Calculated properties

Compound, Symmetry, Functional, Result
SrThW4Si4C2, "P4/mmm, #123", r2SCAN meta-GGA, ρ_calc 10.12 g/cc; decomposition energy ΔEd (compound minus competing phases) 41 meV/atom; cohesive energy of the solid 6.47 eV per atom; D(EF) 0.39 per eV per atom
RbB4CN3, "P-62m, #189", r2SCAN meta-GGA, ρ_calc 2.35 g/cc; decomposition energy ΔEd (compound minus competing phases) -4 meV/atom; cohesive energy of the solid 6.27 eV per atom